Simulation summary

r²SCAN+rVV10 run on unsupported 5-cation-layer (111) slab cleaved from ferroelectric o-ZrO2 (Pca21), polar axis along c, 2 H2O adsorbed on each surface and 1 H⁺ transferred from the positive to the negative surface per 46 Å² cell (remark: not checked against measurements) finished: tensile surface stress along the 7.17 Å in-plane lattice vector (compression negative) = 2.92 N/m, surface stress component perpendicular to the 7.17 Å axis (positive in tension) = 2.24 N/m, shear surface stress along the 7.17 Å cell edge (absolute value) = 0.36 N/m